DFT results

- Rb₂HgF₆ (Fm3̄m, #225): HISS (remark: doubtful: a missing or small moment may come from starting with too little spin, or none) computed Eg 0.00 eV
- InGa2Al2As5 (Imm2), on the lattice of InGa2Al2P5: r²SCAN+D3(BJ)-ATM computed Eg 1.41 eV
- ordered Ta₁.₅Nb₁.₅Ir (R32, #155): PBEsol computed Eg 0.00 eV
- rocksalt lead monoselenide (Fm3̄m, #225), +1% biaxial strain parallel to (110): r²SCAN+rVV10 computed Eg 0.52 eV; vs experiment: unstrained PbSe (NaCl type, Fm-3m): band gap 0.26 eV (at L)
- ordered In₀.₅Ga₀.₅Te (P3m1, #156), -1.2% biaxial strain parallel to (0001): r²SCAN+D3(BJ) computed Eg 0.77 eV
- Y₄CuAg₃Sn₂ (Cm, #8): HISS computed Eg 0.00 eV
- NaSrAt₃ (P6₃/mmc, #194), at 3 GPa: HSE06 computed Eg 2.30 eV
- CsGeF₃ (P2₁/m, #11): PBEsol (remark: doubtful: two programs disagree under PBEsol) computed Eg 3.73 eV
- Ti₆PtSn (Pm3̄, #200): MS-B86bl computed Eg 0.00 eV
- La₃CuSnSe₇ (P6₃, #173), (0001) biaxial strain, ε∥ = +2.4%, ε⊥ = 0: HISS computed Eg 2.69 eV
- TiCu4Al3 (P4/mmm): HSE06 computed Eg 0.00 eV
- Ba₂AsTaO₆ (Fm3̄m, #225): HSE06 computed Eg 3.36 eV